Calculated properties

With r²SCAN, we obtain for Sc6FeSb2 (P-62m) a largest site-resolved magnetic moment of 2.38 Bohr magnetons, a spontaneous magnetization of 0.05 T, an abs((N_↑ − N_↓)/(N_↑ + N_↓)) at E<sub>F</sub> of 56 % and a min(E<sub>non</sub>-FM) − E<sub>FM</sub> of 18.6 meV per magnetic atom.

Calculations on Cs<sub>3</sub>FeS<sub>5</sub> (C2/c, no. 15) with r²SCAN+rVV10 yield a largest site-resolved magnetic moment of 3.23 Bohr magnetons, a spontaneous magnetization of 0.00 T and a min(E<sub>non</sub>-FM) − E<sub>FM</sub> of -544 meV per magnetic atom.

With r²SCAN, we obtain for V<sub>3</sub>GaN (I4mm, no. 107) a largest site-resolved magnetic moment of 0.57 Bohr magnetons, a spontaneous magnetization of 0.00 T, an abs((N_↑ − N_↓)/(N_↑ + N_↓)) at E<sub>F</sub> of 0.0 % and a min(E<sub>non</sub>-FM) − E<sub>FM</sub> of -16.8 meV per magnetic atom.

With r²SCAN, we obtain for BeCoO2 (I-42d) a largest site-resolved magnetic moment of 2.31 Bohr magnetons, a spontaneous magnetization of 0.00 T and a min(E<sub>non</sub>-FM) − E<sub>FM</sub> of -105 meV per magnetic atom.

With r²SCAN+U, we obtain for CoZrI5F (P1) a largest site-resolved magnetic moment of 2.59 Bohr magnetons, a spontaneous magnetization of 0.00 T and a min(E<sub>non</sub>-FM) − E<sub>FM</sub> of -1 meV per magnetic atom.

With r²SCAN, we obtain for BaMn<sub>2</sub>(PO<sub>4</sub>)<sub>2</sub> (P-3, no. 147) a largest site-resolved magnetic moment of 3.96 Bohr magnetons, a spontaneous magnetization of 0.00 T and a min(E<sub>non</sub>-FM) − E<sub>FM</sub> of -5 meV per magnetic atom.

Calculations on orthorhombic LiO<sub>2</sub> with r²SCANh yield a largest site-resolved magnetic moment of 0.29 Bohr magnetons, a spontaneous magnetization of 0.00 T and a min(E<sub>non</sub>-FM) − E<sub>FM</sub> of -36 meV per magnetic atom.

With r²SCAN, we obtain for CsCrSnBi2 (Pm) a largest site-resolved magnetic moment of 3.15 Bohr magnetons, a spontaneous magnetization of 0.00 T, an abs((N_↑ − N_↓)/(N_↑ + N_↓)) at E<sub>F</sub> of 0.0 % and a min(E<sub>non</sub>-FM) − E<sub>FM</sub> of -231 meV per magnetic atom.